First-principles data

SrCd2Sb2 (P-3m1), lattice parameters set to SrCd2As2 values
functional: MACE-MPA-0 (machine-learned potential)
K0: 78 GPa